DFT results

| Crystal | Case | Theory | Remark | Vacuum-level shift upon adsorption (vs. the adsorbate-free surface) [eV] |
|---|---|---|---|---|
| α-quartz SiO2(0001) with 9.7 geminal silanols per nm² | reacted Zr(NEtMe)4 (turned into C12H33N4Zr (with H from the slab, on O)), coverage 0.70 per nm² | r2SCAN on r2SCAN+rVV10 geometries | other products may be lower | -0.63 |